Formula, Symmetry, Method, Exfoliation energy of the unrelaxed monolayer [meV/Å^2], Bulk layer spacing d [Å], Minimum interlayer atom–atom distance [Å]
HfNb2Te6, C2/m, r²SCAN+rVV10, 25.6, 6.70, 3.66